Calculated properties

## Sb at the Σ5 (001) twist grain boundary in bcc Mo, Mo substitutional site, 0.4 Å off the boundary plane, 1 solute/0.99 nm²
DFT (r2SCAN) results
remark: this method missed its lab check
segregation energy relative to a substitutional site in bulk Mo (negative = favorable segregation): -0.82 eV